Computed values

With HSE12s, we obtain for hcp Pb (P63/mmc) (started as hcp) (remark: doubtful: it includes the strain energy of another functional's geometry) an energy relative to the fcc structure of 22.08 meV/atom.
Calculations on monoclinic Ca2PbBr6 (#12) (+2.4% biaxial strain in the (001) plane) with rVV10 yield a theoretical band gap of 3.10 eV.